{"compound": "otherwise H-covered Si(111)", "system": "band of the Si-Si stretch of SiH3 bonded to Si (mixed with the Si-Si stretch of SiH2 bonded to two Si; motion of the slab's own bonds; one mode per cell) at the reacting site after the step Si2H6(g) → Si2H5* + H* (at two neighbouring top atoms (bare Si and bare Si)), 1.2 nm² cell", "method": "DFT-PBEsol", "remark": "not checked against measurements; the product may have lower forms; less sure, as it couples to atoms that were held", "integrated IR absorption intensity per cell, polarised along the surface normal [km/mol]": 0.6}
{"compound": "hydroxylated m-HfO2(001) (7.6 μ-OH per nm²)", "system": "band of the antisymmetric Hf-O stretch of OH bonded to two Hf (mixed with the symmetric Hf-O stretch of OH bonded to two Hf; bend of OH bonded to two Hf; 4 modes per cell), A_cell = 1.1 nm²", "method": "rev-vdW-DF2", "remark": "not checked against measurements; less sure, as it couples to atoms that were held", "integrated IR absorption intensity per cell, polarised along the surface normal [km/mol]": 0.9}